{"compound": "(001)-oriented ferroelectric PbTiO3 film (P4mm) sandwiched between short-circuited iridium-terminated IrAl(001) electrodes", "system": "17 cation planes thick, ending in TiO2, CsCl-type IrAl strained to fit the film, abrupt single-domain model, at the interface that the polarization points away from", "method": "r2SCAN+rVV10", "remark": "not checked against measurements; the electrode is strained by up to 8.3%", "number of contacts per unit area between film O and electrode Ir atoms [per nm²]": 13.3, "min. contact length (film O to electrode Ir) [angstrom]": 2.06, "mean separation of film O and electrode Ir atoms in contact across the interface [angstrom]": 2.06, "number of contacts per unit area between film Ti and electrode Ir atoms [per nm²]": 26.6, "min. contact length (film Ti to electrode Ir) [angstrom]": 3.03, "mean separation of film Ti and electrode Ir atoms in contact across the interface [angstrom]": 3.03}
{"compound": "BeO (wurtzite), Mg content 41.7% of cation sites", "system": "stress-free, one quasi-random Be28Mg20O48 cell, single domain", "method": "r2SCAN+rVV10", "remark": "not checked against measurements", "elastic stiffness coefficient c11 (Voigt notation) [GPa]": 244, "elastic stiffness coefficient c12 (Voigt notation) [GPa]": 111, "elastic stiffness coefficient c13 (Voigt notation) [GPa]": 119, "elastic stiffness coefficient c33 (Voigt notation) [GPa]": 220, "elastic stiffness coefficient c44 (Voigt notation) [GPa]": 87}
{"compound": "SiF2 + OH dissociation channel of the isolated SiF2(OH) molecule", "method": "B2GP-PLYP-D3(BJ)//ωB97X-D3(BJ)", "remark": "not checked against measurements", "BDE at 0 K [eV]": 3.43}
{"compound": "clean GaAs(001)-β2(2×4)", "system": "reaction As4(g) → As4* (adsorption of a growth species), 2.55 nm² cell", "method": "rev-vdW-DF2//r2SCAN+rVV10", "remark": "not checked against measurements", "E_ads (negative for exothermic adsorption) [eV]": -0.85}